DFT results

Compound  Space group  System  Functional  Remark  Result
ilmenite-type ZnGeO3  R-3  (10-11) surface, 8.2 Å film  GW (G₀W₀@r2SCAN)  -  calculated energy gap 4.53 eV
(11-20) Ni2AuSn4 surface  #166  slab thickness = 4.2 Å  HSE06 hybrid DFT  doubtful  mean density of states in a window of roughly ±0.2 eV centred on EF 0.346 states/eV per atom
Zn2SeTe  Cm  (010) surface, 6.2 Å film  HSE06 hybrid DFT  -  electron affinity (EA) 3.30 eV
(11-20) EuAl2Ge2 surface  #164  slab thickness = 4.2 Å  r2SCAN meta-GGA  -  max. atomic spin moment ms 6.918 μB
Zr5Ge3O  #193  -  r2SCAN meta-GGA  -  mean density of states in a window of roughly ±0.4 eV centred on EF 0.411 states/eV per atom
La3AgAl3Ge2  #189  -  SevenNet-0 (machine-learned potential)  -  ΔEf -0.65 eV/atom
(010) Pd3Ag2Sn surface  #65  slab thickness = 12.3 Å  MGGAC  -  work function Φ 4.39 eV
LaPt3Sb  #107  neutral antimony self-interstitial, 25-atom simulation cell, with respect to the elemental phases  r2SCAN+SOC  doubtful: it includes the strain energy of another functional's geometry  E_form 1.33 eV
Nb5WC3N3  #156  neutral missing nitrogen atom (site 1 of 3), 48-atom simulation cell, with respect to the elemental phases  optB88-vdW  doubtful: it includes the strain energy of another functional's geometry  E_form 3.99 eV
(100) CaPdAuAg surface  #119  slab thickness = 6.3 Å  optB88-vdW  doubtful  mean density of states in a window of roughly ±0.2 eV centred on EF 0.387 states/eV per atom
(100) CoAl2TeO8 surface  #65  slab thickness = 9.2 Å  DFT (PBEsol)  -  mean density of states in a window of roughly ±0.2 eV centred on EF 0.405 states/eV per atom; spin polarization near EF -6.63 %; max. atomic spin moment ms 1.241 μB
YRhZn  P31m  neutral Zn-on-Y antisite, 27-atom cell  DFT (PBEsol)  -  mean density of states in a window of roughly ±0.4 eV centred on EF 0.493 states/eV per atom
TiNbMoZn  #99  -  r2SCAN meta-GGA  -  mean density of states in a window of roughly ±0.2 eV centred on EF 0.815 states/eV per atom; mean magnitude of the group velocity on the Fermi surface 2.868 10⁵ m/s
Hf4NiGe  I422  -  PBEsol+DMFT  -  largest lasting magnetic moment of any d shell in the paramagnetic regime 0.063 μB; max. d-shell μ_inst 1.045 μB; effective mass enhancement 1.040
kesterite copper zinc germanium sulfide  -  sodium incorporated on the germanium sublattice, 1-in-4 replacement  HSE06 hybrid DFT  doubtful: it includes the strain energy of another functional's geometry  substitution energy 2.69 eV
Nb10Ge7  P-31m  (10-10) surface, 13.4 Å film  HSE12s  -  calculated energy gap 0.00 eV